DFT results

Compound & Space group & Case & Theory & Remark & Result \\
\hline
Ti3S4Se2 & P3m1 & - & r2SCAN+D3(BJ) & - & a-axis length 3.441 Å; c 17.52 Å \\
CuMgP & P6$_3$mc, No. 186 & (11$\bar{2}$0) surface, thickness t = 3.9 Å & LDA & - & CBM depth below vacuum 4.3 eV \\
Cu$_4$MnSe$_4$ & I$\bar{4}$2m, No. 121 & - & PBEsol+DMFT & - & maximum dynamically screened moment of a d shell in the paramagnetic state 3.779 μ_B; maximum equal-time d-shell moment 3.915 μ_B \\
FeGe$_2$LaRu & I$\bar{4}$m2, No. 119 & neutral Vac$_{\mathrm{Ru}}$ center, 25-atom supercell, elemental reference states & r²SCAN & doubtful: the cells may be in different spin or electronic states, so their differences needn't come from the stated change & ΔE$_f$ -0.3 eV \\
Ca$_2$Ga$_2$SrZn$_2$ & R$\bar{3}$m, No. 166 & neutral Ga$_{\mathrm{i}}$ center, 28-atom supercell & r²SCAN & - & maximum host-atom displacement 2.741 Å \\
InNiSn & F$\bar{4}$3m, No. 216 & neutral In$_{\mathrm{Ni}}$ center, 24-atom supercell & HSEsol & - & D(E) averaged from about 0.4 eV below to about 0.4 eV above E$_F$ 0.279 states/eV per atom \\
Cd3ZnS3Te & P3m1 & (11-20) surface, 10.3 Å film & r²SCAN & - & IP 5.6 eV \\
Al$_8$Nb$_3$Ti & Cm, No. 8 & - & r²SCAN & - & ρ 4.705 g/cm^3; average nearest-neighbour interatomic distance 2.701 Å; a-axis length 7.850 Å; lattice parameter b 7.894 Å; c 6.482 Å; β (conventional cell) 107.6 ° \\